Calculated properties

PtAu7 (Fm-3m), neutral Pt vacancy, 32-atom cell, Au-rich / HSE (remark: doubtful: it includes the strain energy of another functional's geometry) / defect formation energy: 0.95 eV
Y2Pt2In3 (C2/m), neutral Y vacancy, 28-atom cell, from the pure elements / GGA-PBEsol / defect formation energy: 3.16 eV
ordered YTe0.5S0.5 (No. 194), neutral Te self-interstitial, 32-site supercell, all Δμ = 0 relative to the elemental phases / r²SCAN / defect formation energy: 3.69 eV
ordered K1.5Na0.5PO3F (No. 164), neutral Na antisite on the K site (20-fold site), 28-site supercell, all Δμ = 0 relative to the elemental phases / vdW-DF-cx (remark: doubtful: it includes the strain energy of another functional's geometry) / defect formation energy: 0.50 eV
MgSc6HfO12 (C2), neutral O vacancy (site 1 of 6), 40-atom cell, from the pure elements / HSE / defect formation energy: 6.58 eV
C49 hafnium digermanide, neutral Ge antisite on the Hf site, 30-atom simulation cell, Hf-rich chemical potentials / GGA-PBEsol / defect formation energy: 4.22 eV
Pd6Ag2B (No. 225), neutral missing Ag atom, 36-site supercell, all Δμ = 0 relative to the elemental phases / GGA-PBEsol (remark: doubtful) / defect formation energy: 1.76 eV
La2Cr2C3 (No. 12), neutral missing La atom, 28-site supercell, all Δμ = 0 relative to the elemental phases / r2SCAN+SOC (remark: doubtful: it includes the strain energy of another functional's geometry) / defect formation energy: 2.46 eV
Ru2CoNi2Al5 (P4/mmm), neutral Ni vacancy, 40-atom cell, from the pure elements / GGA-PBEsol / defect formation energy: 1.56 eV
In3Ga4AsSb6 (No. 1), neutral Ga antisite on the In site (site 3 of 3), 28-site supercell, all Δμ = 0 relative to the elemental phases / HSE (remark: doubtful: it includes the strain energy of another functional's geometry) / defect formation energy: -0.09 eV
Zr6C5 (No. 12), neutral B interstitial, 33-atom simulation cell, C-rich chemical potentials / r²SCAN / defect formation energy: -0.12 eV
CaLa2Zn (No. 123), neutral missing Ca atom, 32-site supercell, all Δμ = 0 relative to the elemental phases / r2SCAN+D3(BJ) / defect formation energy: 1.39 eV
Rh3Pt5 (No. 5), neutral missing Pt atom (next to 8 Pt and 4 Rh), 32-atom simulation cell, Rh-rich chemical potentials / PET-OMat-S (machine-learned potential) / defect formation energy: 1.07 eV
MgIn2HfO6 (R3), neutral O vacancy (site 1 of 2), 40-atom cell, from the pure elements / GGA-PBEsol / defect formation energy: 4.30 eV
vacancy-ordered double perovskite cesium hexabromotellurate, neutral missing Cs atom, 36-site supercell, all Δμ = 0 relative to the elemental phases / r2SCAN+D4 (remark: doubtful: the cell's symmetry or starting geometry may have kept it from a lower structure) / defect formation energy: 5.20 eV
Mg3AuN (Pm-3m), neutral Mg interstitial, 40-atom cell, from the pure elements / vdW-DF2 (remark: doubtful) / defect formation energy: 2.70 eV
Na2TlPS4 (I-42m), neutral Na vacancy, 32-atom cell, from the pure elements / r2SCAN+SOC (remark: doubtful: it includes the strain energy of another functional's geometry) / defect formation energy: 3.26 eV
Ca2Zn4AlGe3 (No. 115), neutral missing Ge atom (4-fold site), 40-site supercell, all Δμ = 0 relative to the elemental phases / r²SCAN / defect formation energy: 1.23 eV
In2AlP3 (No. 4), neutral missing P atom (next to 3 Al and 1 In), 24-site supercell, all Δμ = 0 relative to the elemental phases / HSE (remark: doubtful: it includes the strain energy of another functional's geometry) / defect formation energy: 3.92 eV
Cs2V5O13 (No. 107), neutral Ne interstitial, 40-site supercell, all Δμ = 0 relative to the elemental phases / r2SCAN+D3(BJ)-ATM (remark: doubtful: it includes the strain energy of another functional's geometry) / defect formation energy: -0.07 eV
VCr3 (P4/mmm), neutral O interstitial, 32-atom cell, V-rich / DFT-LDA (remark: doubtful: it includes the strain energy of another functional's geometry) / defect formation energy: -2.14 eV
Ca2Pt3CuAs4 (No. 115), neutral missing As atom (site 3 of 3), 30-site supercell, all Δμ = 0 relative to the elemental phases / r2SCAN+SOC (remark: doubtful: it includes the strain energy of another functional's geometry) / defect formation energy: 2.51 eV
Ti3Ta4NbC4 (P3m1), neutral Ta interstitial, 48-atom cell, from the pure elements / r²SCAN / defect formation energy: 4.44 eV
TiSn3S5Se3 (No. 1), neutral missing S atom (site 3 of 5), 24-site supercell, all Δμ = 0 relative to the elemental phases / rVV10 / defect formation energy: 1.36 eV